Simulation summary

At the r²SCAN level, BaNi₂S₃ (space group Cmcm) shows a volume per atom of 20 Å3/atom.